Calculated properties

1. low-density amorphous InGaZnO4 (5.24 g/cm³), O atom (neighbours Zn at 1.96 Å (which has 4 O), Ga at 1.97 Å (4 O), Zn at 2.12 Å (3 O), In at 2.32 Å (4 O); 3.11 Å from the defect) at an O vacancy (charge +1; the missing O was bonded to 1 In and 3 Zn; nearest metals In at 1.9 Å, Zn at 2.3 Å, Zn at 2.3 Å, Zn at 2.5 Å and Ga at 3.8 Å): HSE06 on r²SCAN geometries (remark: a learned potential made the glass; this form is never the stable one in HSE06) spin-up minus spin-down s-electron count in the atomic PAW sphere 0.014 electrons, p-orbital spin population in the atom's PAW sphere 0.080 electrons
2. CoIn3 in P42/mnm, r2SCAN structure: DFT-r2SCAN areal ballistic conductance for transport normal to the (001) plane 0.200 ×10¹⁵ S/m², areal ballistic conductance for transport normal to the (100) plane 0.176 ×10¹⁵ S/m², areal ballistic conductance for transport normal to the (110) plane 0.167 ×10¹⁵ S/m², areal ballistic conductance for transport normal to the (101) plane 0.181 ×10¹⁵ S/m², areal ballistic conductance for transport normal to the (111) plane 0.179 ×10¹⁵ S/m²
3. the fcc Cu(001) / fcc Ir(001) junction, listed from the bottom up, coherent, strained by up to 3.8%, close-packed rows parallel: PBEsol+SOC + Landauer transport (remark: the same calculation in r2SCAN missed its lab check; an idealized interface) AR 0.693 fΩ m², electron reflection coefficient R (mean), bottom Cu side incidence 34.4 %, 1 − T̄ for electrons incident from the upper Ir (T̄ = mean transmission probability) 65.0 %, area-normalized Landauer conductance 0.7167 ×10¹⁵ S/m²
4. hafnium(IV) silicate (HfSiO4) in I41/amd, Mg interstitial: DD-RSH-CAM (remark: a lower state may be missing; the carriers may be the host's own; a further charge may be stable; this method missed its lab check) highest stable defect charge state 2 e, lowest charge state that is stable 0.00 e
5. a-Al2O3 slab with 7.2 surface OH per nm², reaction C6H5FN* + H* → FC6H4NH2 at a full inhibitor layer of FC6H4NH2 (bound by FC6H4NH2 + OH* → C6H5NF* + H2O; 3.6 per nm²), simulation cell cross-section 1.11 nm²: transition-state theory on optB88-vdW//r²SCAN+rVV10 (remark: r2SCAN+rVV10 missed its lab check on layers' densities and losses; one patch of a glass that a learned potential made; the loss may only thin the layer; the slab has a lower form) log10 of the net turnover frequency in s⁻¹ at 150 °C, neglecting competing reactions 1.7, log10 of the net turnover frequency in s⁻¹ at 250 °C, neglecting competing reactions 4.9, log10 of the net turnover frequency in s⁻¹ at 350 °C, neglecting competing reactions 6.8, log10 of the net turnover frequency in s⁻¹ at 450 °C, neglecting competing reactions 7.8
6. reaction CN* → C* + N* on Si-terminated C54-TiSi2(111): rev-vdW-DF2 (remark: this method missed its lab check; the surface itself rearranges) activation energy from the adsorbed reactant 1.05 eV
7. gaseous ZrFCl, name: chlorofluorozirconium: ωB97M-V//ωB97X-D3(BJ) (remark: not checked against measurements) adiabatic ionization energy (AIE) 7.15 eV, E(neutral) − E(anion) with both at the neutral equilibrium geometry 1.21 eV
8. bare TiN(100), reaction [C2H6N]* + Ru(chd)(CO)3 → [C2H6N]Ru(chd)(CO)2* + CO (Ru(chd)(CO)3 = tricarbonyl(1,3-cyclohexadiene)ruthenium) at a full inhibitor layer of bis(dimethylamino)dimethylsilane (bound by SiMe2(NMe2)2 → SiC4H12N* + C2H6N*; 1.1 per nm²), less one molecule per cell,, 1.78 nm² cell: optB88-vdW//r²SCAN+rVV10 (remark: not checked against measurements) E(adsorbed products) − E(separated reactants) 0.57 eV, ΔE, separated reactants → separated products 0.75 eV
9. zinc-blende SiGe in F-43m, vacancy of Ge, an ordered alloy, charge -1, spin 1/2, about Cs symmetry, nucleus: Ge with 4 Si at 2.40 to 2.46 Å, 2.46 Å from the atom with the most spin: PBEsol on HSE06 geometries (remark: a lower, rearranged state exists; the state is in doubt; the ground state is unsure) atomic spin population (Voronoi partitioning) 0.047 electrons
10. the reaction WOI3* → WOI2* + I* on Si-terminated tetragonal WSi2(112): r²SCAN+rVV10//rev-vdW-DF2 (remark: the same calculation in rev-vdW-DF2 missed its lab check; the surface itself rearranges; the top lies below the separated reactants or products) activation energy from the adsorbed reactant -0.01 eV
11. 4-formula-unit SrTiO3 perovskite supercell with 1 Zr substituted for Ti, (001)-oriented film under -3% biaxial strain, space group P4: r²SCAN+rVV10 (remark: not checked against measurements; for one orientation of the dopants) strain energy E_strain relative to the zero-stress cell 69.9 meV per formula unit, mean in-plane stress σ_∥ (tension positive) -7.9 GPa
12. Si dangling-bond defect of the N_2O≡Si type near the interface of Si4O5N2 on Si(001), 1.9 angstroms inside the Si4O5N2 (amorphous) from interface 1: DFT-HSE06 (remark: one site in one model; this method missed its lab check) ε(+1/0) − E_VBM, Si 1.13 eV